Computed values

With PET-OMAD-S (machine-learned potential), we obtain for hexagonal Zn₄TaSc (P6₃mc, hexagonal) an incompressibility of 118 GPa.